First-principles data

Within LDA on r²SCAN+rVV10 geometries, a free-standing (100) slab of nonpolar orthorhombic (Pbcn) ZrO2 with 6 cation layers (hkl in the 5.0 × 5.6 × 5.2 Å cell setting, 1 H2O/29 Å² adsorbed on each face) (remark: the same calculation in r2SCAN+rVV10 missed its lab check; the Pbcn crystal isn't quite a minimum) is found to have a surface energy (mean of both faces, relative to the crystal and free H2O at 0 K) of 0.76 J/m2 and a reaction energy per H2O taken up by the bare film (negative if exothermic) of -2.550 eV.
a free-standing HfO2 slab (parent phase: monoclinic P21/c, orientation: (010), cation layers: 4) (clean surface) was studied in PBEsol on r²SCAN+rVV10 geometries (remark: not checked against measurements; it may have no barrier to the lower form; only metastable), where its surface energy (mean of both faces) equals 2.08 J/m2, its ΔE vs. bulk monoclinic (P21/c) equals 854.3 meV per cation and its magnitude of the vacuum potential step across the slab equals 0.01 eV.
a free-standing (001) film of 6 cation layers cut from monoclinic (P21/c) Hf0.5Zr0.5O2 (Hf and Zr in alternate planes, with 2 × (O replaced by NH) on each face per 27 Å² cell) was studied in one-shot HSE06 on r²SCAN+rVV10 orbitals and geometries (remark: not checked against measurements), where its surface energy (mean of both faces, relative to the crystal and free NH3 and H2O at 0 K) equals 2.69 J/m2, its energy above the monoclinic bulk (space group P21/c), with NH3 and H2O referenced to the free molecules at 0 K equals 745.7 meV per cation, its energy of the uncleaved crystal above the bulk monoclinic phase (space group P21/c) equals 0.1 meV per cation and its ΔE_rxn of the bare slab with NH3, evolving H2O, per O exchanged for NH (negative if exothermic) equals 0.956 eV.